Calculated properties

Q: What does r2SCANh give for rock-salt ClLi?
A: The calculated band gap is 7.85 eV.
Measurements on it find a band gap of 9.5 eV (NaCl structure, approximate value).

Q: What does DFT-PBE give for a neutral W vacancy (next to 3 C and 3 N) in NbW2CN2 in P3m1 (24-atom cell)?
A: The DOS near E_F (about ±0.4 eV) is 0.320 states/eV per atom.

Task: estimate the HSE06@PBE result for a 2D sheet of MgO₄Sn₃ in Pmm2 (number of layers: 2).
Answer: calculated smallest valence-to-conduction band gap at the same k-point 2.176 eV

Task: estimate the DFT-PBEsol result for a (110)-oriented AuNaPb surface in Fmmm (film thickness 7.3 Å).
Answer: calculated band gap 0.00 eV